Compound & Functional & Remark & Result \\
\hline
one Cl atom on free-standing monolayer h-BN with a four-atom hole (one N and its three neighbours) whose 6 rim atoms are replaced by O & r²SCAN+rVV10 & r2SCAN+rVV10 missed the one such barrier measured & energy at the permeation saddle point (free-atom limit taken as zero) 0.84 eV; permeation transition-state energy relative to ½ Cl$_{2}$ 2.13 eV; saddle-point energy for passage through the sheet, relative to the pristine-sheet adatom 1.47 eV \\
one Nb atom on defect-free freestanding single-layer 1T-PtS$_{2}$ & HSE06+rVV10 on r²SCAN+rVV10 geometries & the same calculation in r2SCAN+rVV10 missed its lab check & ΔE$_{TS}$ for atom permeation, referenced to the gas-phase atom -3.89 eV \\